DFT results

C$_{3}$W$_{4}$ (R$\bar{3}$m), (11$\bar{2}$0) slab, 7.5 Å film by r2SCAN+rVV10 → surface energy σ 2.90 J/m2
cesium tetrafluoroborate (CsBF$_{4}$) (Pnma), (001) slab, 11.5 Å film by hybrid DFT (HSE06) → surface energy σ 0.09 J/m2
Hf4MnRh3 (P4/mmm), (110) surface, 6.8 Å film by DFT (r2SCAN) (remark: doubtful) → surface energy σ 1.75 J/m2
NaS$_{2}$Sc (R$\bar{3}$m), (11$\bar{2}$0) slab, 3.7 Å film by DFT (r2SCAN) → surface energy σ 0.64 J/m2
RuTi$_{3}$Zn$_{2}$ (P4/mmm), (110) slab, 10.9 Å film by hybrid DFT (HSE06) (remark: doubtful: it includes the strain energy of another functional's geometry) → surface energy σ 2.17 J/m2
AuPd (Pmma), (100) slab, 4.7 Å film by MACE-MPA-0 (machine-learned potential) → surface energy σ 1.01 J/m2
AgTi$_{2}$Zr$_{3}$ (P4/mmm), (110) slab, 10.8 Å film by DFT (PBEsol) → surface energy σ 1.73 J/m2
Sc$_{3}$Si (Pnma), (110) slab, 8.2 Å film by DFT (r2SCAN) → surface energy σ 1.43 J/m2